DFT results

When NdCr19O48 (#146) is calculated with r2SCAN+U, the phonon mean free path at 50% cumulative lattice thermal conductivity at room temperature (BTE, r2SCAN+U) is 1.0 nm and the relative weight of four-phonon processes in the scattering of heat-conducting phonons at room temperature (r2SCAN+U Boltzmann transport) is 31.0 %. When inverse spinel NiGa2O4 (#74) is calculated with r2SCAN+U, the phonon mean free path at 50% cumulative lattice thermal conductivity at room temperature (BTE, r2SCAN+U) is 247.9 nm and the relative weight of four-phonon processes in the scattering of heat-conducting phonons at room temperature (r2SCAN+U Boltzmann transport) is 3.0 %. When spinel Cu2GeO4 (#141) is calculated with r2SCAN+U, the phonon mean free path at 50% cumulative lattice thermal conductivity at room temperature (BTE, r2SCAN+U) is 69.6 nm, the relative weight of four-phonon processes in the scattering of heat-conducting phonons at room temperature (r2SCAN+U Boltzmann transport) is 11.3 % and the enhancement of lattice thermal conductivity by isotopic purification at room temperature (r2SCAN+U) is 1.8 %. When LuTiO3 perovskite is calculated with r2SCAN+U, the phonon mean free path at 50% cumulative lattice thermal conductivity at room temperature (BTE, r2SCAN+U) is 32.6 nm and the relative weight of four-phonon processes in the scattering of heat-conducting phonons at room temperature (r2SCAN+U Boltzmann transport) is 8.8 %. When Lu3CuO6 (#2) is calculated with r2SCAN+U, the phonon mean free path at 50% cumulative lattice thermal conductivity at room temperature (BTE, r2SCAN+U) is 102.3 nm, the directionally averaged isotopically pure lattice thermal conductivity κ_lat at room temperature from the Boltzmann transport equation with r²SCAN+U is 7.67 W m⁻¹ K⁻¹ and the relative weight of four-phonon processes in the scattering of heat-conducting phonons at room temperature (r2SCAN+U Boltzmann transport) is 6.0 %. We ran r2SCAN+U on Mn2InO5 (#55) and found that its phonon mean free path at 50% cumulative lattice thermal conductivity at room temperature (BTE, r2SCAN+U) is 21.6 nm and its relative weight of four-phonon processes in the scattering of heat-conducting phonons at room temperature (r2SCAN+U Boltzmann transport) is 7.4 %. We ran r2SCAN+U on Hf2MoO6 (#2) and found that its phonon mean free path at 50% cumulative lattice thermal conductivity at room temperature (BTE, r2SCAN+U) is 73.7 nm and its relative weight of four-phonon processes in the scattering of heat-conducting phonons at room temperature (r2SCAN+U Boltzmann transport) is 2.4 %. When NiV2O6 (#15) is calculated with r2SCAN+U, the phonon mean free path at 50% cumulative lattice thermal conductivity at room temperature (BTE, r2SCAN+U) is 7.3 nm and the relative weight of four-phonon processes in the scattering of heat-conducting phonons at room temperature (r2SCAN+U Boltzmann transport) is 24.0 %.